Q: What does Boltzmann equation in PET-MAD, on a structure that the potential relaxed and DFT didn't give for TaIrGe (F-43m) (temperature: 300, grain: 20)?
A: The share of the lattice thermal conductivity that is tunnelling between modes at 300 K by the Boltzmann equation in a learned potential is 0.44 %, the share of the heat-carrying phonons' scattering that is by four-phonon collisions at 300 K by the Boltzmann equation in a learned potential is 3.3 %, the free path beyond which half of the heat is carried at 300 K by the Boltzmann equation in a learned potential is 63.1 nm, the lattice thermal conductivity along a at 300 K by the Boltzmann equation in a learned potential is 30.23 W/(m K), the lattice thermal conductivity along b at 300 K by the Boltzmann equation in a learned potential is 30.23 W/(m K) and the lattice thermal conductivity along c at 300 K by the Boltzmann equation in a learned potential is 30.23 W/(m K).

Task: estimate the HSE06 with spin-orbit coupling where it matters, at 300 K result for Cd4OS3 (Pmn21).
Answer: density-of-states mass of the holes in HSE06 1.38 mₑ and density-of-states mass of the electrons in HSE06 0.17 mₑ

Task: estimate the perturbation theory (r²SCAN) result for CuAsTe2 (Pnma) (temperature: 600, bands: hse06, carriers: holes, doping: 19).
Answer: electronic permittivity, as AMSET was given it 24.2

Q: What does DFT (r2SCAN) give for Ni2TiTe2 (Pmma)?
A: The spin polarisation of the current, negative for the minority spin is 0.00 %, the lowest plasma frequency of any direction is 0.62 eV, the highest plasma frequency of any direction is 3.54 eV, the resistivity times mean free path is 25.3 10⁻¹⁶ Ω m², the resistivity times mean free path, along the best axis is 15.6 10⁻¹⁶ Ω m² and the resistivity times mean free path, along the worst axis is 218.4 10⁻¹⁶ Ω m².